When the titanium tin sulfide TiSn$_2$S$_6$ (P-3m1) (+2.4% (0001) biaxial strain) is calculated with PET-OMat-S+D3(BJ) (machine-learned potential), the energy relative to the unstrained cell is 11.32 meV/atom and the mean in-plane stress, positive in tension is 3.436 GPa. We ran MACE-MPA-0 (machine-learned potential) on the gold indium tin antimonide Au$_3$In$_5$Sn$_3$Sb (Amm2) (-1.5% (001) biaxial strain) and found that its energy relative to the unstrained cell is 2.095 meV/atom and its mean in-plane stress, positive in tension is -0.836 GPa. When ordered Sn$_{0.5}$Si$_{0.5}$O$_2$ (C2) (uniaxial ε_[010] = +1.5%, ε$_⊥$ = 0) is calculated with PBEsol, the energy relative to the unstrained cell is 0.201 meV/atom and the uniaxial stress, positive in tension is 0.566 GPa. We ran PET-OMat-S (machine-learned potential) on the calcium lead platinum oxide CaPbPt$_3$O$_8$ (R3m) (-1.5% axial strain in the [11-20] direction) and found that its energy relative to the unstrained cell is 1.282 meV/atom and its uniaxial stress, positive in tension is -1.957 GPa.